At the G0W0 from r2SCAN (with r2SCAN's spin-orbit coupling added) level, CaCd2As2 [P-3m1] shows a calculated minimum direct band gap (G0W0+SOC) of 1.00 eV and a calculated energy of the minimum direct gap above E_g in G₀W₀ with SO coupling of 0.00 eV.

According to G0W0 from r2SCAN (with r2SCAN's spin-orbit coupling added), Cd2ZnTe2Se [P3m1] has a calculated minimum direct band gap (G0W0+SOC) of 1.30 eV and a calculated energy of the minimum direct gap above E_g in G₀W₀ with SO coupling of 0.00 eV.

According to G0W0 from r2SCAN (with r2SCAN's spin-orbit coupling added), mercury zinc telluride (HgZn2Te3) [#9] has a calculated minimum direct band gap (G0W0+SOC) of 1.28 eV and a calculated energy of the minimum direct gap above E_g in G₀W₀ with SO coupling of 0.00 eV.

According to G0W0 from r2SCAN (with r2SCAN's spin-orbit coupling added), ZrGe2O6 [#136] has a calculated minimum direct band gap (G0W0+SOC) of 5.02 eV and a calculated energy of the minimum direct gap above E_g in G₀W₀ with SO coupling of 0.00 eV.

At the G0W0 from r2SCAN (with r2SCAN's spin-orbit coupling added) level, chalcopyrite CdSiAs2 [I-42d] shows a calculated minimum direct band gap (G0W0+SOC) of 1.53 eV and a calculated energy of the minimum direct gap above E_g in G₀W₀ with SO coupling of 0.00 eV.

According to G0W0 from r2SCAN (with r2SCAN's spin-orbit coupling added), tantalum ruthenium antimonide (TaRuSb) [#216] has a calculated minimum direct band gap (G0W0+SOC) of 2.01 eV and a calculated energy of the minimum direct gap above E_g in G₀W₀ with SO coupling of 1.09 eV.

At the G0W0 from r2SCAN (with r2SCAN's spin-orbit coupling added) level, Ba2SrTeO6 [#12] shows a calculated minimum direct band gap (G0W0+SOC) of 6.12 eV and a calculated energy of the minimum direct gap above E_g in G₀W₀ with SO coupling of 0.09 eV.

According to G0W0 from r2SCAN (with r2SCAN's spin-orbit coupling added), HgCd2Te2S [#36] has a calculated minimum direct band gap (G0W0+SOC) of 1.14 eV and a calculated energy of the minimum direct gap above E_g in G₀W₀ with SO coupling of 0.00 eV.

According to G0W0 from r2SCAN (with r2SCAN's spin-orbit coupling added), CsSbO2 [#15] has a calculated minimum direct band gap (G0W0+SOC) of 4.41 eV and a calculated energy of the minimum direct gap above E_g in G₀W₀ with SO coupling of 0.00 eV.

At the G0W0 from r2SCAN (with r2SCAN's spin-orbit coupling added) level, rubidium lithium scandium fluoride (Rb2LiScF6) [#225] shows a calculated minimum direct band gap (G0W0+SOC) of 12.08 eV and a calculated energy of the minimum direct gap above E_g in G₀W₀ with SO coupling of 0.00 eV.

According to G0W0 from r2SCAN (with r2SCAN's spin-orbit coupling added), silicon monoselenide (SiSe) [#36] has a calculated minimum direct band gap (G0W0+SOC) of 1.45 eV and a calculated energy of the minimum direct gap above E_g in G₀W₀ with SO coupling of 0.09 eV.

According to G0W0 from r2SCAN (with r2SCAN's spin-orbit coupling added), Hg2PI [Pnma] has a calculated minimum direct band gap (G0W0+SOC) of 2.33 eV and a calculated energy of the minimum direct gap above E_g in G₀W₀ with SO coupling of 0.00 eV.

At the G0W0 from r2SCAN (with r2SCAN's spin-orbit coupling added) level, zinc beryllium telluride (ZnBe2Te3) [#9] shows a calculated minimum direct band gap (G0W0+SOC) of 3.40 eV and a calculated energy of the minimum direct gap above E_g in G₀W₀ with SO coupling of 0.49 eV.

At the G0W0 from r2SCAN (with r2SCAN's spin-orbit coupling added) level, barium indium antimonide (BaIn2Sb4) [#62] shows a calculated minimum direct band gap (G0W0+SOC) of 0.59 eV and a calculated energy of the minimum direct gap above E_g in G₀W₀ with SO coupling of 0.06 eV.

According to G0W0 from r2SCAN (with r2SCAN's spin-orbit coupling added), ordered Cd0.8Zn0.2Te [#160] has a calculated minimum direct band gap (G0W0+SOC) of 1.52 eV and a calculated energy of the minimum direct gap above E_g in G₀W₀ with SO coupling of 0.00 eV.

At the G0W0 from r2SCAN (with r2SCAN's spin-orbit coupling added) level, monoclinic yttrium oxide [#12] shows a calculated minimum direct band gap (G0W0+SOC) of 6.46 eV and a calculated energy of the minimum direct gap above E_g in G₀W₀ with SO coupling of 0.22 eV.

At the G0W0 from r2SCAN (with r2SCAN's spin-orbit coupling added) level, magnesium gallium tin nitride (MgGa2SnN4) [#121] shows a calculated minimum direct band gap (G0W0+SOC) of 2.62 eV and a calculated energy of the minimum direct gap above E_g in G₀W₀ with SO coupling of 0.00 eV.

At the G0W0 from r2SCAN (with r2SCAN's spin-orbit coupling added) level, strontium orthoborate (Sr3(BO3)2) [#167] shows a calculated minimum direct band gap (G0W0+SOC) of 7.41 eV and a calculated energy of the minimum direct gap above E_g in G₀W₀ with SO coupling of 0.02 eV.

At the G0W0 from r2SCAN (with r2SCAN's spin-orbit coupling added) level, sodium lanthanum oxide (Na3LaO3) [#221] shows a calculated minimum direct band gap (G0W0+SOC) of 2.63 eV and a calculated energy of the minimum direct gap above E_g in G₀W₀ with SO coupling of 0.00 eV.

At the G0W0 from r2SCAN level, C3N3Cl3 [C2/c] shows a calculated minimum direct band gap (G0W0+SOC) of 6.85 eV and a calculated energy of the minimum direct gap above E_g in G₀W₀ with SO coupling of 0.22 eV.

According to G0W0 from r2SCAN (with r2SCAN's spin-orbit coupling added), RuPSe [#14] has a calculated minimum direct band gap (G0W0+SOC) of 1.22 eV and a calculated energy of the minimum direct gap above E_g in G₀W₀ with SO coupling of 0.58 eV.

According to G0W0 from r2SCAN (with r2SCAN's spin-orbit coupling added), alpha-arsenic triselenide has a calculated minimum direct band gap (G0W0+SOC) of 2.41 eV and a calculated energy of the minimum direct gap above E_g in G₀W₀ with SO coupling of 0.24 eV.

According to G0W0 from r2SCAN (with r2SCAN's spin-orbit coupling added), ordered chalcopyrite zinc tin phosphide has a calculated minimum direct band gap (G0W0+SOC) of 1.64 eV and a calculated energy of the minimum direct gap above E_g in G₀W₀ with SO coupling of 0.00 eV.

At the G0W0 from r2SCAN (with r2SCAN's spin-orbit coupling added) level, strontium zirconium selenide (Sr6ZrSe8) [#225] shows a calculated minimum direct band gap (G0W0+SOC) of 3.36 eV and a calculated energy of the minimum direct gap above E_g in G₀W₀ with SO coupling of 0.00 eV.